Computed values

compound  case  method  remark  result
gaseous SiH3(OMe)  name: methoxysilane  G0W0@ωB97X-D3(BJ)//ωB97X-D3(BJ)  not checked against measurements  binding energy of occupied level 8, counted from the highest, with levels of like energy grouped 22.9 eV; binding energy of occupied level 9, counted from the highest, with levels of like energy grouped 31.4 eV
gaseous SnF2Br2  name: dibromodifluorotin  G0W0@ωB97X-D3(BJ)//ωB97X-D3(BJ)  not checked against measurements  binding energy of occupied level 8, counted from the highest, with levels of like energy grouped 18.3 eV; binding energy of occupied level 9, counted from the highest, with levels of like energy grouped 25.3 eV; binding energy of occupied level 10, counted from the highest, with levels of like energy grouped 36.1 eV